Computed values

Y-substituted Pbca HfO2 (antipolar orthorhombic), Y/(all cations) = 6.25%, compensating O vacancy site fraction = 1.56%, lattice-matched to the polar phase's (111) plane under 0% biaxial strain, own minimum-energy orientation, cation disorder from a single Hf30Y2O63 SQS by r²SCAN+rVV10 -> effective coordination number of Y 6.9, mean bond length of Y 2.284 Å, effective coordination number of Hf 6.7, mean bond length of Hf 2.128 Å, effective coordination number of O 3.4, mean bond length of O 2.133 Å